α-quartz SiO2 (space group P3221), F on O's site next to a vacancy of O, net spin 0 μB at charge +3 and 1 μB at charge +2, in a metastable form at charge +2 | HISS (remark: one charge is never the lowest (negative U); the pair isn't bound at some charges; an unsure charge correction; one vibration describes it poorly; other motions may carry the capture; from an extrapolated curve; such barriers missed their lab check, and real ones can be far lower) | Marcus-theory energy barrier to hole capture, initial charge +2 0.03 eV
m-HfO$_2$, interstitial H complexed with Ca on the Hf site, total magnetization (μB): 1 for q = -2, 0 for q = -3, metastable minimum for q = -2 | HISS (remark: one charge is never the lowest (negative U); the pair isn't bound at some charges; the host also self-traps holes; such barriers missed their lab check, and real ones can be far lower) | Marcus-theory energy barrier to hole capture, initial charge -3 0.27 eV